Calculated properties

At the r²SCAN+rVV10 level, the (100) facet of Ta2PtSe7 (tantalum platinum selenide) (space group C2/m, No. 12) shows a surface energy per unit area of 0.19 J m⁻².